## In3BSbPAs2 (Cm, No. 8)
DFT (r2SCAN) results
average volume per atom: 25 Å³/atom

## NiCuIn4 (P4/mmm, No. 123), under 3 GPa
r²SCAN+SOC results
average volume per atom: 19 Å³/atom

## CrFeF6 (R-3, No. 148)
HISS results
remark: not the ground state
average volume per atom: 13 Å³/atom

## HfMgB4 (P6/mmm, No. 191), m/n superlattice, m = 1, n = 1
OFR2 results
average volume per atom: 10 Å³/atom

## YNiAs (P-6m2, No. 187)
MACE-MPA-0 (machine-learned potential) results
average volume per atom: 18 Å³/atom

## CaLaNS (R3m, No. 160)
DFT (PBEsol) results
average volume per atom: 20 Å³/atom

## ordered Sn0.5Ge0.2Si0.3 (Imm2, No. 44), (100)-plane biaxial strain: -0.8%
HISS results
average volume per atom: 27 Å³/atom

## Sr2Ag (Pnnm, No. 58)
DFT (PBEsol) results
average volume per atom: 42 Å³/atom